DFT results

MnFe2F6 [P42/mnm] | r2SCAN+U shifted to the HSE06 gap | RI at 589 nm (polarization ⊥ c): 1.55 | refractive index at 589 nm for light polarized along c: 1.56
NaAgHfCl6 [P-31c] | r2SCAN+rVV10 shifted to the HSE06 gap | RI at 589 nm (polarization ⊥ c): 1.86 | refractive index at 589 nm for light polarized along c: 1.83
LiFe2F6 [P42nm] | r2SCAN+U shifted to the HSE06 gap | RI at 589 nm (polarization ⊥ c): 1.61 | refractive index at 589 nm for light polarized along c: 1.57
triclinic C₆H₁₆N₆NiS₂ [P1̄] | r2SCAN+rVV10 shifted to the HSE06 gap | principal refractive index at 589 nm (37° from a): 1.61 | n (λ = 589 nm, E at 54° to c): 1.86 | 589 nm refractive index along an indicatrix axis inclined at 48° to b: 1.92
monoclinic ordered Ba₂AsI₀.₅Cl₀.₅ [P2/m] | r2SCAN+rVV10 shifted to the HSE06 gap | refractive index n_b at 589 nm: 2.73 | index of refraction at 589 nm for light polarized perpendicular to the ab-plane: 2.72 | refractive index n_a at 589 nm: 2.74
Cs2EuI4 [I4/mmm] | r2SCAN+rVV10 shifted to the HSE06 gap | RI at 589 nm (polarization ⊥ c): 1.75 | refractive index at 589 nm for light polarized along c: 1.74
Ba2VBr6 [P21/c] | r2SCAN+U+rVV10 shifted to the HSE06 gap | principal refractive index at 589 nm (23° from a): 1.89 | refractive index n_b at 589 nm: 1.91 | n (λ = 589 nm, E at 56° to c): 1.91
Cu4W3MoO16 [P1] | r2SCAN shifted to the HSE06 gap | n (λ = 589 nm, E at 24° to c): 2.16 | principal refractive index at 589 nm (27° from a): 2.44 | refractive index at 589 nm nearly normal to the ac plane: 2.53
monoclinic C₆H₈N₂O₆ [C2/c] | r2SCAN+rVV10 shifted to the HSE06 gap | n (λ = 589 nm, E at 42° to c): 1.51 | principal refractive index at 589 nm (32° from a): 1.83 | refractive index n_b at 589 nm: 1.89
triclinic KHC₄O₄Cl₂ [P1] | r2SCAN shifted to the HSE06 gap | n (λ = 589 nm, E at 42° to c): 1.58 | 589 nm refractive index along an indicatrix axis inclined at 51° to b: 1.75 | 589 nm refractive index along an indicatrix axis inclined at 39° to b: 1.86
trigonal F₆ReTl₂ [P3̄m1] | r2SCAN shifted to the HSE06 gap | RI at 589 nm (polarization ⊥ c): 1.80 | refractive index at 589 nm for light polarized along c: 1.77
monoclinic manganic chloride (MnCl₃) [C2/c] | r2SCAN+U+rVV10 shifted to the HSE06 gap | principal refractive index at 589 nm (37° from a): 1.89 | n (λ = 589 nm, E at 41° to c): 2.47 | refractive index n_b at 589 nm: 2.65
orthorhombic NbS₄V [Cmm2] | r2SCAN+rVV10 shifted to the HSE06 gap | refractive index n_a at 589 nm: 3.46 | refractive index n_b at 589 nm: 2.65 | refractive index at 589 nm for light polarized along c: 3.15
orthorhombic B₃CaGaO₇ [Cmme] | r2SCAN shifted to the HSE06 gap | refractive index n_a at 589 nm: 1.73 | refractive index n_b at 589 nm: 1.75 | refractive index at 589 nm for light polarized along c: 1.76
orthorhombic bismuth vanadium tetraoxide (BiVO₄) [Cmcm] | r2SCAN shifted to the HSE06 gap + spin-orbit coupling | refractive index n_a at 589 nm: 2.30 | refractive index n_b at 589 nm: 2.29 | refractive index at 589 nm for light polarized along c: 2.39 [measured: BiVO4 (phase not stated): refractive index = 2.45 (single crystal, at 670 nm, mean refractive index)]
monoclinic C₃₂H₂₀Co₂N₂O₈ [C2/m] | r2SCAN+rVV10 shifted to the HSE06 gap | refractive index n_b at 589 nm: 1.73 | principal refractive index at 589 nm (17° from a): 1.92 | n (λ = 589 nm, E at 39° to c): 2.19
AgPaV2O8 [P-3m1] | r2SCAN shifted to the HSE06 gap | RI at 589 nm (polarization ⊥ c): 2.05 | refractive index at 589 nm for light polarized along c: 2.15
Fr4PoS [P4/mmm] | r2SCAN+rVV10 shifted to the HSE06 gap | RI at 589 nm (polarization ⊥ c): 2.21 | refractive index at 589 nm for light polarized along c: 2.24
triclinic Ag₃Br₅ [P1̄] | r2SCAN+rVV10 shifted to the HSE06 gap | principal refractive index at 589 nm (40° from a): 2.11 | 589 nm refractive index along an indicatrix axis inclined at 44° to b: 2.18 | n (λ = 589 nm, E at 14° to c): 5.44
Mn5Si2O10 [P21/c] | r2SCAN+U shifted to the HSE06 gap | principal refractive index at 589 nm (53° from a): 1.97 | refractive index n_b at 589 nm: 2.01 | n (λ = 589 nm, E at 36° to c): 2.05
Sr2Ga2SiO7 [P21] | r2SCAN shifted to the HSE06 gap | refractive index n_b at 589 nm: 1.71 | refractive index at 589 nm approximately along c*: 1.71 | principal refractive index at 589 nm (6° from a): 1.73
monoclinic C₁₂H₁₀Li₂N₄O₁₀ [P2₁/m] | r2SCAN+rVV10 shifted to the HSE06 gap | principal refractive index at 589 nm (27° from a): 1.49 | n (λ = 589 nm, E at 17° to c): 1.86 | refractive index n_b at 589 nm: 1.96
C2H3ClCu2N4S [C2/c] | r2SCAN+rVV10 shifted to the HSE06 gap | refractive index n_b at 589 nm: 1.85 | n (λ = 589 nm, E at 25° to c): 2.01 | principal refractive index at 589 nm (38° from a): 2.07
perovskite gadolinium manganite | r2SCAN+U shifted to the HSE06 gap | refractive index n_a at 589 nm: 2.45 | refractive index n_b at 589 nm: 2.35 | refractive index at 589 nm for light polarized along c: 2.55
Rb2In2SnO6 [C2/m] | r2SCAN shifted to the HSE06 gap | index of refraction at 589 nm for light polarized perpendicular to the ab-plane: 1.79 | refractive index n_b at 589 nm: 1.87 | refractive index n_a at 589 nm: 1.87
monoclinic Ni₂NpS₄Tl₂ [C2/m] | r2SCAN shifted to the HSE06 gap | 589 nm refractive index along an indicatrix axis inclined at 43° to b: 3.46 | n (λ = 589 nm, E at 47° to c): 3.49 | principal refractive index at 589 nm (19° from a): 4.31
monoclinic Ce₂NaO₆Ta [P2₁/c] | r2SCAN+U shifted to the HSE06 gap | n (λ = 589 nm, E at 17° to c): 1.96 | refractive index n_b at 589 nm: 2.00 | principal refractive index at 589 nm (17° from a): 2.01
trigonal mercury dibromide (HgBr₂) [P3̄m1] | r2SCAN+rVV10 shifted to the HSE06 gap | RI at 589 nm (polarization ⊥ c): 2.36 | refractive index at 589 nm for light polarized along c: 2.34 [measured: HgBr2 (Cmc21): refractive index = 2.095 (at 589 nm, greatest principal value), refractive index = 1.879 (at 589 nm, least principal value)]
rhombohedral B₂BaO₆V [R3̄] | r2SCAN+U shifted to the HSE06 gap | RI at 589 nm (polarization ⊥ c): 2.09 | refractive index at 589 nm for light polarized along c: 1.88
monoclinic AlLiSeTe [Cc] | r2SCAN+rVV10 shifted to the HSE06 gap | n (λ = 589 nm, E at 22° to c): 2.41 | refractive index n_b at 589 nm: 2.43 | principal refractive index at 589 nm (58° from a): 2.46
orthorhombic CaP₂Sr₂ [Ibam] | r2SCAN+rVV10 shifted to the HSE06 gap | refractive index n_a at 589 nm: 3.04 | refractive index n_b at 589 nm: 3.05 | refractive index at 589 nm for light polarized along c: 3.14
LiTlMnCl6 [P312] | r2SCAN+U+rVV10 shifted to the HSE06 gap | RI at 589 nm (polarization ⊥ c): 2.35 | refractive index at 589 nm for light polarized along c: 2.41